DFT results

GFN1-xTB (tight binding) gives W3MoS8 (Imm2) (-3% biaxial strain in the (010) plane, other dimensions held) (remark: doubtful: it relaxed to a cell whose proportions differ from the given one's by over 8%) a m_h* (harmonic average over directions) of 0.961 m_0, an E_strained − E_unstrained of 23.49 meV atom⁻¹ and a mean biaxial stress (tension positive) of -7.789 GPa.